Computed values

bismuth nickel oxide (R3c, #161), -1% (0001) biaxial strain
functional: DFT (PBEsol)
a-axis length: 5.371 Å
c lattice constant: 13.21 Å
density ρ: 9.529 g/cm³
average nearest-neighbor distance: 2.011 Å
minimum distance from Bi to its nearest neighbors: 2.365 Å
largest Bi–ligand distance in the first coordination shell: 2.384 Å

ZrTa2N3 (C2/m), at 10 GPa
functional: DFT (PBE)
a-axis length: 13.64 Å
b: 3.136 Å
c lattice constant: 6.251 Å
density ρ: 12.63 g/cm³
average nearest-neighbor distance: 2.184 Å
minimum distance from Zr to its nearest neighbors: 2.236 Å

La2CdPb (Amm2, #38)
functional: DFT (PBE)
a-axis length: 4.684 Å
b: 4.698 Å
c lattice constant: 12.13 Å
density ρ: 7.432 g/cm³
average nearest-neighbor distance: 3.233 Å

PbZrO3 (P4mm)
functional: DFT (r2SCAN)
a-axis length: 4.138 Å
c lattice constant: 4.276 Å
density ρ: 7.857 g/cm³
average nearest-neighbor distance: 2.140 Å
experimental value: PbZrO3 (Pbam): density 8.3 g/cm³

Mg3Eu2Sb4 (Cmce, #64)
functional: PBE+U
a-axis length: 6.702 Å
b: 16.89 Å
c lattice constant: 8.790 Å

PdNiSi2 (Pmc2_1, #26), uniaxial strain ε = -2.4% along [100]
functional: DFT (PBEsol)
a-axis length: 3.295 Å
b: 5.910 Å
c lattice constant: 5.391 Å
density ρ: 7.002 g/cm³
average nearest-neighbor distance: 2.327 Å
minimum distance from Si to its nearest neighbors: 2.301 Å

BaAl2HfO6 (P4/mmm, #123), under 20 GPa pressure
functional: DFT (PBEsol)
a-axis length: 3.633 Å
c lattice constant: 7.219 Å
density ρ: 8.118 g/cm³
average nearest-neighbor distance: 1.942 Å
minimum distance from Ba to its nearest neighbors: 2.569 Å
largest Ba–ligand distance in the first coordination shell: 2.751 Å

SiO2 (C2)
functional: DFT (PBEsol)
a-axis length: 7.656 Å
b: 12.04 Å
c lattice constant: 4.951 Å
density ρ: 1.913 g/cm³
average nearest-neighbor distance: 1.631 Å
lattice angle β of the conventional cell: 113.9 °
experimental value: SiO2 (tridymite, orthorhombic): density 2.27 g/cm³

Mn3Co3GaGe (P4mm, #99)
functional: DFT (PBEsol)
a-axis length: 3.823 Å
c lattice constant: 6.307 Å
density ρ: 8.718 g/cm³
average nearest-neighbor distance: 2.441 Å

WTi2SnS8 (C2/m), -2% uniaxial strain along [001]
functional: DFT (PBE)
a-axis length: 11.75 Å
b: 6.929 Å
c lattice constant: 7.298 Å
density ρ: 4.291 g/cm³
average nearest-neighbor distance: 2.434 Å
minimum distance from Ti to its nearest neighbors: 2.427 Å

W3O5Se4 (Amm2, #38)
functional: rev-vdW-DF2
a-axis length: 3.767 Å
b: 7.576 Å
c lattice constant: 18.82 Å
density ρ: 5.858 g/cm³
average nearest-neighbor distance: 2.030 Å

Co3NiSi8 (Pm-3m, #221)
functional: DFT (PBE)
a-axis length: 5.370 Å
density ρ: 4.936 g/cm³
average nearest-neighbor distance: 2.321 Å
minimum distance from Co to its nearest neighbors: 2.319 Å
largest Co–ligand distance in the first coordination shell: 2.319 Å